Calculated properties

Calculations on LiYSe2 [P4/mmm, tetragonal] with DFT (PBEsol) yield a softest optical mode frequency at q = 0 (negative if unstable) of 61.41 1/cm. Calculations on Rb2CdF2I2 [I4/mmm, tetragonal] (-1.5% biaxial strain in the (001) plane) with SOGGA yield a softest optical mode frequency at q = 0 (negative if unstable) of 37.71 1/cm, a ⟨ε_∞⟩ of 3.499, an isotropically averaged refractive index n(λ → ∞) of 1.871 and a double refraction (n_e − n_o) of 0.149. With optPBE-vdW, we obtain for CrZnAl2 [I-4m2, tetragonal] a softest optical mode frequency at q = 0 (negative if unstable) of 171.9 1/cm. Calculations on MgSnCu3Ag [R3m, rhombohedral] with HSE06 hybrid DFT yield a softest optical mode frequency at q = 0 (negative if unstable) of 29.80 1/cm. With PET-MAD-S 1.6+D3(BJ) (machine-learned potential), we obtain for Ca2SiTe4 [I-42m, tetragonal] a softest optical mode frequency at q = 0 (negative if unstable) of 15.44 1/cm. With HSE12s, we obtain for 1T-PdSe2 [P-3m1] (at 10 GPa) a softest optical mode frequency at q = 0 (negative if unstable) of 131.4 1/cm. With SevenNet-l3i5 (machine-learned potential), we obtain for Ti4WRu3 [P4/mmm, tetragonal] (on the lattice of Ti4WCo3) a softest optical mode frequency at q = 0 (negative if unstable) of 58.81 1/cm. Calculations on ordered CdS0.8Se0.2 [I-4, tetragonal] with PET-OMAD-S (machine-learned potential) yield a softest optical mode frequency at q = 0 (negative if unstable) of 51.39 1/cm, a mean phonon thermal conductivity κ_ph at a temperature of 300 K of 9.663 W m-1 K-1, a κ_lat ⊥ c at room temperature of 9.950 W m-1 K-1, a phonon thermal conductivity along the c-axis at room temperature of 9.087 W m-1 K-1 and a Tr(κ_L)/3 at room temperature with zero isotopic mass variance of 9.959 W m-1 K-1. With r2SCAN meta-GGA, we obtain for In3GaP3As [Pm] (at 6 GPa) a softest optical mode frequency at q = 0 (negative if unstable) of 50.06 1/cm. Calculations on Cs4HCl2Br [P2/m, monoclinic] with r2SCAN meta-GGA yield a softest optical mode frequency at q = 0 (negative if unstable) of 25.78 1/cm, a ⟨ε_∞⟩ of 2.442 and an isotropically averaged refractive index n(λ → ∞) of 1.563. With DFT (PBEsol), we obtain for Lu2Hf2O5Se2 [I4/mmm, tetragonal] a softest optical mode frequency at q = 0 (negative if unstable) of 45.97 1/cm, a ⟨ε_∞⟩ of 5.909, an isotropically averaged refractive index n(λ → ∞) of 2.431 and a double refraction (n_e − n_o) of -0.131. Calculations on Mg3Cu2In [P4/mmm, tetragonal] (+1.5% biaxial strain in the (001) plane) with PET-MAD-S 1.6 (machine-learned potential) yield a softest optical mode frequency at q = 0 (negative if unstable) of 72.21 1/cm. With MACE-MPA-0 (machine-learned potential), we obtain for Mg2CdZnO4 [R3m, rhombohedral] a softest optical mode frequency at q = 0 (negative if unstable) of 90.55 1/cm. Calculations on pyrite-type PtN2 (+1.6% biaxial strain in the (001) plane) with r2SCAN meta-GGA yield a softest optical mode frequency at q = 0 (negative if unstable) of 172.2 1/cm, a ⟨ε_∞⟩ of 19.86 and an isotropically averaged refractive index n(λ → ∞) of 4.457. Calculations on NbPd6Sb [P4/mmm, tetragonal] with PET-OMAD-S (machine-learned potential) yield a softest optical mode frequency at q = 0 (negative if unstable) of 85.14 1/cm. With DFT (PBEsol), we obtain for Ga2InAsSb2 [Imm2, orthorhombic] (+3% uniaxial strain along [001]) a softest optical mode frequency at q = 0 (negative if unstable) of 42.75 1/cm.